First-principles data

formula	symmetry	case	theory	remark	result
Sc₄CP₂	#55	(100) face, 12.9-Å-thick slab	r²SCAN	-	E_surf 1.7 J m⁻²
SnZnO2	P-1	(001) surface, 13.3 Å film	HSE	-	calculated min. direct gap 2.427 eV
ReSTe	F-43m	substitutional Sn on the Re site, 1-in-16 replacement	v2-sregTM	doubtful: the moment doesn't fit the electron count, so bands are partly filled on this k-mesh	total spin moment ms of the cell 1.762 μB; largest on-site spin moment 0.493 μB
Pb3O4	P42/mbc	As substituting for Pb (6-fold site), 1 in 12	r2SCAN+rVV10	-	substitution energy -0.3 eV